Compound  Space group  Case  Method  Remark  Result
chalcopyrite MgSiP2  -  strained +1.5% in shear between [100] and [001]  r²SCAN  without LO-TO splitting  maximum zone-center phonon frequency (no LO-TO splitting) 482 cm-1
Ca4P2IBr  P2/m, no. 10  -  LC-ωPBE  -  mean atomic volume 28 A^3/atom
Ti2Pt2SnSi  R3m, no. 160  -  GGA-PBEsol  -  elastic constant C13 111.0 GPa; elastic constant C33 269.4 GPa; elastic constant C44 61.81 GPa; Poisson's ratio from the Hill-averaged bulk and shear moduli 0.321; polycrystalline P-wave velocity 5.091 km/s; transverse sound velocity v_t of the polycrystalline aggregate 2.616 km/s
LaAgSi  I4_1md, no. 109  -  GGA-PBEsol  -  bulk elastic modulus 86 GPa